DFT results

* tetragonal Ta3NbZn4 in #107: HSE03 electronic DOS in a window of about ±0.4 eV centered on the Fermi energy 0.686 states/eV per atom, mixing enthalpy with respect to P4/nmm TaZn and P4/nmm NbZn -1.118 meV/atom
* orthorhombic TiSiO4 in #65: HSE06 theoretical VBM–CBM gap 2.66 eV
* trigonal In2PSb in #156, substitutional germanium impurity at the phosphorus site (Ge_P), 1 in 9: r2SCAN+SOC (remark: doubtful: it includes the strain energy of another functional's geometry) energy of substitution 0.75 eV
* antiperovskite Ca3GeN, neutral vacancy on the nitrogen sublattice (V_N), 35-atom cell: HSEsol electronic DOS in a window of about ±0.4 eV centered on the Fermi energy 0.503 states/eV per atom
* monoclinic Cd2Zn3S5 in #8: GGA-PBEsol mean atomic volume 21.2 A^3/atom
* tetragonal Pb4SnTe5(110) slab in #139, 9.6 Å film: r²SCAN conduction band minimum below the vacuum level 3.64 eV
* Zr2PS2 in R-3m, Cl substituting for S, 1 in 14: r2SCAN+D3(BJ) a-axis length 3.676 Å, unit-cell edge length c 26.68 Å, ⟨d⟩ from the doped site to its 3 NNs 2.696 Å, relative change in mean atomic volume 0.076 %
* TaCrGe, (10-10)-cut slab, about 12 Å thick (on the ordered crystal's own axes): GGA-PBEsol magnetic moment per atom 0.24 μ_B/atom
* YRhP in I41md: HSE06 mean atomic volume 18.3 A^3/atom
* tetragonal Zr2Rh2In(100) slab in #127, 11.2 Å film: HSE06 electron work function 3.54 eV
* tetragonal CaHI in #129, 2D form, 2 layers: PBEsol+D3(BJ) conduction band minimum below the vacuum level 2.87 eV
* tetragonal Ta5Mo4Co(110) slab in #123, 9.0 Å film: vdW-DF3-opt1 electronic DOS in a window of about ±0.2 eV centered on the Fermi energy 0.854 states/eV per atom
* cubic MgIn2Se4 in #227, neutral selenium self-interstitial (Se_i), 28-atom cell: GW (G0W0 from r2SCAN) theoretical largest E_g near the Fermi energy 1.088 eV, theoretical ε(lowest unoccupied) − ε(highest occupied) 1.088 eV
* monoclinic Ge5Si in #4, substitutional nitrogen impurity at the germanium site (N_Ge) (site 2 of 5), 1 in 20: GGA-PBEsol energy of substitution 1.10 eV
* orthorhombic In2SeS(110) slab in #31, 7.6 Å film: GGA-PBEsol theoretical minimum direct band gap 0.958 eV
* orthorhombic perovskite SrHfO3 in #62, substitutional potassium impurity at the strontium site (K_Sr), 1 in 8: SCAN+rVV10 net spin magnetic moment per cell 0.998 μ_B, highest spin moment of any atom 0.067 μ_B